Calculated properties

the Rh-Zn-Al compound Rh3Zn2Al in No. 65 was studied in DFT (PBEsol), where its average volume per atom equals 13.1 Å3/atom.